First-principles data

SCAN+rVV10 gives a (100) film of Ni2Si (about 8 Å thick, with Co for the outermost Ni) a net magnetic moment μ of 0.14 μB per atom.

GGA-PBEsol predicts that Si on the N site (SiN) (site 2 of 4) in ordered In0.75Ga0.25N (space group P3m1, No. 156) (1 in 16) (remark: doubtful: it includes the strain energy of another functional's geometry) has a substitutional energy of 3.31 eV.

LDA gives Ga on the Zn site (GaZn) in Cd1 Mg1 Te4 Zn2 (space group Amm2, No. 38) (1 in 8) (remark: doubtful: it includes the strain energy of another functional's geometry) a substitutional energy of 0.97 eV.

LDA predicts that Mo1 Si2 Ta3 (space group Fmm2, No. 42) has a calculated E_g of 0.00 eV.

DD-r2SCANH predicts that As on the O site (AsO) (site 4 of 4) in In1 La3 O6 (space group Cmc21, No. 36) (1 in 24) has a calculated largest energy gap near the Fermi level of 2.539 eV, a calculated energy separation between the highest filled and lowest empty states of 2.539 eV, a cell spin magnetic moment of 1 μ_B and a largest on-site spin moment of 0.484 μ_B.

GGA-PBEsol predicts that Cd on the Mg site (CdMg) (site 4 of 7) in Mg14 Sn1 Y1 (space group Amm2, No. 38) (1 in 42) has a substitutional energy of -0.34 eV.

r²SCAN predicts that Cs1 Cu2 Np2 Rb1 S6 (space group Amm2, No. 38) has a net magnetic moment μ of 0.50 μB per atom.

r²SCAN predicts that Cd on the Sb site (CdSb) in filled skutterudite CaFe4Sb12 (1 in 24) (remark: doubtful: the cells may be in different spin or electronic states, so their differences needn't come from the stated change) has a spin polarization ratio near the Fermi energy of -32.42 %, a cell spin magnetic moment of 6.085 μ_B and a largest on-site spin moment of 1.937 μ_B.

PET-OMAD-S (machine-learned potential) predicts that Se substituting for Sb in In2Ga2P3Sb (space group Pm) (1 in 4) has a substitutional energy of -1.42 eV.

PBEsol+DMFT predicts that Cu2 Fe1 Sc8 (space group C2/m, No. 12) has a long-time d-shell moment in the paramagnet (maximum over sites) of 0.106 μ_B, a largest unscreened (instantaneous) d-shell local moment of 1.711 μ_B and a mass enhancement factor of 1.019.

HISS+SOC predicts that the Pb1 Se2 (100) surface (space group I4/mcm, No. 140) (6.4 Å film) (remark: doubtful: it includes the strain energy of another functional's geometry) has a surface energy σ of 0.32 J/m^2.

LDA predicts that the Co1 Ga1 Ru1 V1 (110) surface (space group F-43m, No. 216) (4.1 Å film) has a density of states N(E) averaged over approximately E_F ± 0.2 eV of 0.792 states/eV per atom and a largest on-site spin moment of 0.000 μ_B.

HISS predicts that Si6 Sn1 (space group Cm, No. 8) has a calculated largest energy gap near the Fermi level of 0.602 eV and a calculated energy separation between the highest filled and lowest empty states of 0.602 eV.

r²SCAN gives the Al1 Ga4 La1 (110) surface (space group Cmcm, No. 63) (4.3 Å film) a surface energy σ of 0.77 J/m^2.

r²SCAN gives Si on the Ga site (SiGa) in ordered In0.75Ga0.25As (space group P3m1, No. 156) (1 in 4) a calculated energy separation between the highest filled and lowest empty states of 0.000 eV.

GGA-PBEsol predicts that F2 Fe2 O1 Se2 Sr2 (space group I4/mmm, No. 139) has a volume per atom of 16.6 A^3/atom.

GGA-PBEsol gives vanadium on the W site in hR24-WB3 (space group R-3m, No. 166) (25% V) a density of states N(E) averaged over approximately E_F ± 0.4 eV of 0.113 states/eV per atom.

GGA-PBEsol predicts that the Ag2 Ca1 Ge1 S4 (100) surface (space group I222, No. 23) (6.8 Å film) has a calculated E_g of 1.38 eV.

GGA-PBEsol gives the (010) surface of K2BeO2 (space group P21/c) (5.7 Å film) a calculated E_g of 1.84 eV.

r²SCAN gives Rh on the Co site (RhCo) in Co1 P1 Pd1 (space group P4/nmm, No. 129) (1 in 8) a lattice parameter a of 3.616 angstrom, a lattice parameter c of 5.817 angstrom, a mean dopant–neighbour distance over the 4 closest atoms of 2.290 angstrom and an atomic volume change ΔΩ/Ω_0 of 2.080 %.

r2SCAN+SOC predicts that Au4Ag3 (space group Immm) has a calculated E_g of 0.00 eV.

HSE gives the (11-20) surface of MgPbSnSe3 (space group P3m1) (8.3 Å film) a calculated smallest valence-to-conduction band gap at the same k-point of 2.180 eV.

r²SCAN predicts that the Cu1 Hf1 Mg1 Ni1 (110) surface (space group F-43m, No. 216) (6.6 Å film) has a density of states N(E) averaged over approximately E_F ± 0.2 eV of 0.545 states/eV per atom.

LDA predicts that Sc on the Mo site (Sc_Mo) (site 1 of 2) in Mo2 S8 Ti1 V1 (space group P3m1, No. 156) (1 in 6) (remark: doubtful: it includes the strain energy of another functional's geometry) has a substitutional energy of 0.24 eV.

GGA-PBEsol gives La3Ni (space group Pnma) an enthalpy of formation of -0.17 eV/atom. In experiments on it, the formation enthalpy is -52.1 kJ/mol.

GGA-PBEsol gives the S2 Sn1 Sr1 (010) surface (space group P21/m, No. 11) (4.1 Å film) an ionisation energy of 4.48 eV.

TASK gives Bi1 Ca8 Sb5 (space group I-4, No. 82) a density of states N(E) averaged over approximately E_F ± 0.4 eV of 0.565 states/eV per atom.

SevenNet-l3i5 (machine-learned potential) gives K substituting for Rb in vacancy-ordered double perovskite Rb2PtCl6 (1 in 8) a substitutional energy of 0.10 eV.

HSE predicts that BaAl2Ge2 (space group I4/mmm) (remark: doubtful: it includes the strain energy of another functional's geometry) has an enthalpy of formation of -0.44 eV/atom.

PBEsol+D3(BJ) predicts that Cu on the Ca site (CuCa) in fluorite CaF2 (1 in 16) has a cell spin magnetic moment of 1 μ_B and a largest on-site spin moment of 0.714 μ_B.

optB86b-vdW predicts that the (110) surface of Ba2Ca3Ag2 (space group C2/m) (8.4 Å film) has a calculated E_g of 0.00 eV.

HSEsol gives the Ir3 Ru2 Zn1 (110) surface (space group P4/mmm, No. 123) (3.8 Å film) a density of states N(E) averaged over approximately E_F ± 0.2 eV of 1.045 states/eV per atom.